{"formula": "HfTe", "sg": "P4/nmm", "case": "sheet, 1 layer", "xc": "rVV10", "workfunction [eV]": 3.55}